r2SCAN meta-GGA run on MoPd2(100) surface [Cmcm], 16.4 Å film finished: surface energy σ = 2.3 J/m^2
DFT (PBEsol) run on PdAuSn [I4mm], substitutional Cd on the Au site, 1 in 9 finished: ΔE_sub = 0.0 eV
HSE06+D3 run on Hg3AsPCl2 [P1] finished: average volume per atom = 29 Å³/atom
optB88-vdW run on SnSi5C6 [R3], substitutional Sb on the Si site (site 2 of 3), 5% Sb finished: calculated width of the largest electronic gap close to E_F = 2.408 eV, calculated highest occupied to lowest unoccupied eigenvalue gap = 0.000 eV
r2SCAN meta-GGA run on ScRuNiSi2 [I-4m2], neutral Ru monovacancy, 25-atom cell finished: DOS near E_F (about ±0.4 eV) = 0.443 states/eV per atom
r2SCAN meta-GGA run on ordered Ga0.5Al0.5Sb0.25P0.75 [Pm] finished: calculated energy band gap = 0.9 eV
r2SCAN meta-GGA run on Mg2Rh5B2Ge [P4/mbm], substitutional Ga on the Ge site, 1 in 4 finished: DOS near E_F (about ±0.4 eV) = 0.221 states/eV per atom
HSE06 hybrid DFT run on BaIn4Sb2(010) surface [C2/m], 12.7 Å film finished: E_vac − E_F = 3.8 eV